First-principles data

We ran DFT (PBEsol) on PtTiSi in #186 and found that its transverse elastic wave velocity in the polycrystal is 2.751 km/s and its Debye temperature (elastic) is 371.4 K.
We ran HSE06+D3(BJ) on AgEu₄As in #65 and found that its transverse elastic wave velocity in the polycrystal is 1.666 km/s and its Debye temperature (elastic) is 174.0 K.
We ran DFT (PBEsol) on Al₄AsP₃ in #156 and found that its transverse elastic wave velocity in the polycrystal is 3.951 km/s and its Debye temperature (elastic) is 474.7 K.
We ran MACE-MPA-0 (machine-learned potential) on Co₄Lu₂GdLaSi₄ in #44 and found that its transverse elastic wave velocity in the polycrystal is 2.468 km/s and its Debye temperature (elastic) is 313.7 K.
We ran DFT (PBEsol) on NaK₅O₂S in #8 and found that its transverse elastic wave velocity in the polycrystal is 1.995 km/s and its Debye temperature (elastic) is 219.5 K.
We ran MACE-MPA-0+D3(BJ) (machine-learned potential) on Bi₂InTl₃Ba₄As₂ in #8 and found that its transverse elastic wave velocity in the polycrystal is 1.573 km/s and its Debye temperature (elastic) is 157.7 K.
When ScAlB4 in Pmmm is calculated with PET-OMAD-S (machine-learned potential), the transverse elastic wave velocity in the polycrystal is 6.408 km/s and the Debye temperature (elastic) is 1010 K.
When TlKSeS in #46 is calculated with PET-OMAD-S (machine-learned potential), the transverse elastic wave velocity in the polycrystal is 1.413 km/s and the Debye temperature (elastic) is 156.4 K.
When TaHfTiGe₆ in #3 is calculated with SevenNet-0 (machine-learned potential), the transverse elastic wave velocity in the polycrystal is 2.233 km/s and the Debye temperature (elastic) is 291.5 K.
When HgZnAgI₅ in #1 is calculated with MACE-MPA-0+D3(BJ) (machine-learned potential), the transverse elastic wave velocity in the polycrystal is 0.959 km/s and the Debye temperature (elastic) is 94.61 K.
We ran HSE06 hybrid DFT on Cu₅W in #155 and found that its transverse elastic wave velocity in the polycrystal is 2.113 km/s and its Debye temperature (elastic) is 303.1 K.
We ran DFT (PBEsol) on Ga₄BAs₅ in #82 and found that its transverse elastic wave velocity in the polycrystal is 3.115 km/s and its Debye temperature (elastic) is 375.5 K.
We ran DFT (PBEsol) on LaBaBS₄ in #12 and found that its transverse elastic wave velocity in the polycrystal is 2.367 km/s and its Debye temperature (elastic) is 274.2 K.
When Zn₂CdMgTe₃S in #8 is calculated with SevenNet-0+D3(BJ) (machine-learned potential), the transverse elastic wave velocity in the polycrystal is 1.562 km/s and the Debye temperature (elastic) is 172.4 K.
When SnCdCu₂TeS₃ in #8 is calculated with DFT (PBEsol), the transverse elastic wave velocity in the polycrystal is 2.080 km/s and the Debye temperature (elastic) is 246.0 K.
We ran MACE-MPA-0 (machine-learned potential) on Zn₂Si₂P₂SbAs in #1 and found that its transverse elastic wave velocity in the polycrystal is 2.762 km/s and its Debye temperature (elastic) is 327.6 K.